Simulation summary

Crystal; System; Functional; Remark; Result
amorphous InZnO_x (In/Zn = 5/1); "O atom (bonded to 3 In and 1 Zn; 3.14 Å from the defect) at interstitial H (charge +1; as a hydroxyl; nearest metals Zn at 2.4 Å, In at 2.6 Å, In at 2.7 Å, In at 2.8 Å and Zn at 2.8 Å)"; r2SCAN; "such values missed their lab check; a learned potential made the glass"; "quadrupole coupling C_Q of ¹⁷O 2.36 MHz; field-gradient asymmetry η 0.15"
the reaction CH2N* → CH2* + N* on Al/Cu-terminated η2-CuAl(001) (axes b < c < a); -; harmonic transition-state theory on RPBE//rev-vdW-DF2; "a structure isn't fully relaxed; a lower minimum than the products' lies just after the saddle"; log10 of the backward rate constant in s⁻¹ (300 °C, per site at unit coverages) -1.8
free-standing ZrO2 slab (parent phase: polar orthorhombic Pca21, orientation: (011), cation layers: 10); polar c axis, bare surfaces; r²SCAN+rVV10; "not checked against measurements; it may have no barrier to the lower form; only metastable"; "mean cation Bader charge in cation layer 7 (counted from the polarization's positive face) 2.68 e; mean cation Bader charge in cation layer 8 (counted from the polarization's positive face) 2.68 e; mean cation Bader charge in cation layer 9 (counted from the polarization's positive face) 2.66 e; mean cation Bader charge in cation layer 10 (counted from the polarization's positive face) 2.62 e"
ScCl3_ad on the Al3Sc(111) facet terminated by both Al and Sc and already bearing CH3CH(CH2)CH3 at a surface density of 3.4 nm⁻²; surface cell area 1.16 nm²; rev-vdW-DF2; "this method missed its lab check on clean surfaces; the layer rearranges into a higher form than its reference, and a lower one may exist"; "adsorption energy (negative if bound) -1.30 eV; change in adsorption energy from the clean surface (positive if weaker) 1.68 eV"
Ge-for-Si substitution in the near-interface region of SiO2 on polar-oriented 4H-SiC; 1.1 Å into the amorphous SiO2 from interface 2, the C face, (000-1), of 4H-SiC against SiO2, at a site bonded to 1 C + 3 O, Fermi level at the VBM of 4H-SiC, against Ge and Si; HSE06; "one site in one model; not checked against measurements"; formation energy (charge 0) 3.40 eV
WS2, 6 layers, stacking sequence AbA/BcB/CaC/AbA/BcB/AbA; stacking sequence read from the bottom up, capital letters denote anions; HSE06 on r²SCAN+rVV10 geometries; not checked against measurements; "share of the valence band maximum on layer 6 from the bottom 8 %; conduction band minimum relative to the vacuum above (at K) -3.946 eV; share of the conduction band minimum on layer 1 from the bottom 100 %; share of the conduction band minimum on layer 2 from the bottom 0.00 %; share of the conduction band minimum on layer 3 from the bottom 0.00 %; share of the conduction band minimum on layer 4 from the bottom 0.00 %"
gaseous Ni(SiHCl2)(tmeda)Cl; tmeda: tetramethylethylenediamine; PW6B95-D3(BJ)//ωB97X-D3(BJ); -; energy of the triplet relative to the singlet 13.6 kJ/mol
reaction AlH3(N(CH3)3)* → AlH3* + N(CH3)3* on Al-terminated RuAl(100) precovered with 1.9 chd per nm²; 1.61 nm² cell, chd: 1,3-cyclohexadiene; rev-vdW-DF2; "this method missed its lab check on clean surfaces' barriers; only an estimate, as no saddle converged; the clean surface's cell may differ in width"; energy of the transition state less that on the clean surface, both relative to the gas 0.05 eV
reaction HI* → H* + I* on Ru(0001) precovered with 1.9 chd per nm²; 1.59 nm² cell, chd: 1,3-cyclohexadiene; harmonic transition-state theory on RPBE//rev-vdW-DF2; "any barrier to entering the layer is left out; the saddle is mainly another motion than the bond's breaking"; log10 of the reaction probability per collision from the gas (300 °C, if the layer doesn't block it) -3.3
NH2/NH-terminated β-Si3N4(0001) with 6.0 NH2 nm⁻² and 6.0 NH nm⁻²; "C atom (in a molecule with no bond to the surface; bonded to N and 3 C) of intact adsorbed Ta(NtBu)(NEt2)3, surface concentration Γ = 0.67 nm⁻²"; PBEsol ΔSCF on r²SCAN+rVV10 geometries; not checked against measurements; core-level C 1s binding-energy shift (relative to C bonded to N and 3 C in gaseous Ta(NtBu)(NEt2)3) -0.77 eV
amorphous In-Ga-Zn-O (In:Ga:Zn = 1:2:1); Ga atom (bonded to 4 O at 1.81 to 1.88 Å), quenched sample no. 8, free of defects; r²SCAN with semicore states; "such values missed their lab check; a learned potential made the glass"; quadrupole coupling C_Q of ⁷¹Ga 25.2 MHz
a free-standing (010) film of 6 cation layers cut from monoclinic (P21/c) Hf0.5Zr0.5O2; Hf and Zr in alternate planes, at +3% biaxial strain, bare; r²SCAN+rVV10; not checked against measurements; "spacing between cation layers 1 and 2 (counted from the surface, mean of both faces) 2.337 Å; spacing between cation layers 2 and 3 (counted from the surface, mean of both faces) 2.601 Å; spacing between cation layers 3 and 4 (counted from the surface, mean of both faces) 2.523 Å"